Calculated properties

- rutile stannic oxide, complex of antimony substituting for tin and zinc substituting for tin, charge +1, spin 1, about C1 symmetry, nucleus: Sn with 6 O at 2.02 to 2.17 Å, 4.92 Å from the atom with the most spin: r2SCAN on HSE06 geometries (remark: the isotropic part lacks core polarization) a_iso(¹¹⁹Sn) 88.7 MHz, anisotropic ¹¹⁹Sn hyperfine coupling constant b (A∥ = a + 2b) 2.79 MHz